Simulation summary

- Br/Si(001)-(2×1), neutral N atom on Si's site, 2.36 nm² cell: rev-vdW-DF2//r2SCAN+rVV10 (remark: r2SCAN+rVV10 missed its lab check; includes a rearrangement of the surface; the dopant has lost some of that site's bonds) segregation energy from the ninth to the second atomic layer, negative if favourable -0.67 eV